Calculated properties

Task: estimate the r2SCAN+rVV10 result for monoclinic Ac1 Cs2 Np1 Se4 (P2/m).
Answer: electrons per atom (filled shells, Np 5f) 4.2, band centre from the valence band top (filled shells, Np 5f) -0.69 eV, electrons per atom (filled shells, Se 4p) 4.8 and band centre from the valence band top (filled shells, Se 4p) -2.57 eV